[RPBE] C54 TiSi₂(001)/TiN(111) (N-terminated) coincidence interface with Si at a substitutional Ti site, one antisite atom per 1.38 nm², matched at 7:19 surface cells, rotated by 4.2°, TiN strained by -3.1% and -3.6%, with a the shortest axis and c the longest (remark: not checked against measurements; an idealized interface, with no sites tried inside the TiN): E_seg at the most stable segregation site, relative to a substitutional site in bulk TiSi₂ (negative if bound) = -1.76 eV
[r²SCAN] Mo on the Si site at the (113) twin boundary in C54 TiSi₂, substituting for Si 1.8 Å from the boundary plane, one solute atom per 0.72 nm², with a the shortest axis and c the longest (remark: not checked against measurements): E_seg relative to a substitutional site in bulk TiSi₂ (negative if bound) = -0.70 eV
[r²SCAN] W substituting for Si at the coincidence interface of C54 TiSi2(001) with Si-terminated 3C-SiC(111), substituting for Si 3.3 Å from the interface plane, one solute atom per 0.59 nm², matched at 3:7 surface cells, rotated by 10.7°, SiC strained by 1.6% and 1%, with a the shortest axis and c the longest (remark: not checked against measurements; an idealized interface, with no sites tried inside the SiC): E_seg relative to a substitutional site in bulk TiSi₂ (negative if bound) = -1.04 eV
[r2SCAN+rVV10] Ti→Ni substitution at the coincident-site-lattice interface of C54 TiSi₂(001) and two-layer graphene, substituting for Ti 1.6 Å from the interface plane, one solute atom per 0.59 nm², matched at 1:4 surface cells, rotated by 0.1°, graphene strained by -2.8% and -3.4%, with a the shortest axis and c the longest (remark: not checked against measurements; an idealized interface, with no sites tried inside the graphene): E_seg relative to a substitutional site in bulk TiSi₂ (negative if bound) = -1.48 eV